[r2SCAN meta-GGA] BiTaO4 in Cm, (010) surface, 7.9 Å film: electron affinity = 3.32 eV
[HSE06 hybrid DFT] cubic KBaHgSb in F-43m, (110) slab, 11.6 Å film: electron affinity = 1.99 eV
[MS0] monoclinic Ga2AlAsTe3 in Cm, (010) slab, 4.1 Å film: electron affinity = 3.61 eV
[DFT (PBEsol)] HgZnSe2, (100) surface slab, about 11 Å thick ({10-10} on the underlying hexagonal axes): electron affinity = 4.63 eV
[r2SCAN+D4] InAl2NP2 in Imm2, (100) surface, 7.5 Å film: electron affinity = 3.77 eV
[DFT (PBEsol)] A-type Gd2O3, (0001) slab, 5.8 Å film: electron affinity = 2.92 eV [lab value: Gd2O3 (Ia-3): electron affinity 2.5 eV]
[r2SCAN meta-GGA] rhombohedral CdInSbS in R3m, (11-20) slab, 6.6 Å film: electron affinity = 3.89 eV
[HSE06 hybrid DFT] CsScS2 in R3m, (11-20) surface, 5.7 Å film: electron affinity = 1.68 eV
[DFT-LDA] FeSeS in P213, (001) surface, 11.0 Å film: electron affinity = 4.67 eV
[HSE06 hybrid DFT] orthorhombic Sr2Pb in Pnma, (001) slab, 20.2 Å film: electron affinity = 2.51 eV
[DFT-LDA] CaHSBr in P63mc, (11-20) surface, 10.8 Å film: electron affinity = 2.55 eV
[HSE06+D3] monoclinic SrMg2I6 in C2/m, freestanding sheet, 2 layers: electron affinity = 2.66 eV
[r2SCAN meta-GGA] monoclinic MgFeF4 in C2/c, (001) slab, 5.3 Å film: electron affinity = 3.60 eV
[r2SCAN meta-GGA] In4P3As in R3m, (11-20) surface, 6.3 Å film: electron affinity = 4.47 eV
[r2SCAN meta-GGA] monoclinic Cd3ZnS3Se in Cm, (010) slab, 10.2 Å film: electron affinity = 4.02 eV
[r2SCAN+D3(BJ)+SOC] trigonal HgB2C8N8 in P-3m1, freestanding sheet, 2 layers: electron affinity = 5.01 eV
[r2SCAN meta-GGA] orthorhombic MgCdS2 in Pmc21, (010) slab, 7.0 Å film: electron affinity = 3.76 eV
[WC] orthorhombic CsCNSe in Pnma, (010) slab, 9.5 Å film: electron affinity = 1.02 eV
[SOGGA] monoclinic CaTlI3 in P21/m, freestanding sheet, 2 layers: electron affinity = 2.73 eV
[DFT (PBEsol)] monoclinic MgBrAt in C2/m, freestanding sheet, 2 layers: electron affinity = 3.01 eV
[DFT-LDA] TeSe5 in C2, (100) surface, 21.1 Å film: electron affinity = 5.21 eV
[DFT-LDA] ZrI2, freestanding sheet: electron affinity = 3.96 eV
[r2SCAN+D3(BJ)-ATM] tetragonal KLiZnTe2 in I-4m2, (100) slab, 8.7 Å film: electron affinity = 2.99 eV
[DFT (PBEsol)] SiGe in P21/m, (010) surface, 7.8 Å film, hydrogen-capped: electron affinity = 3.43 eV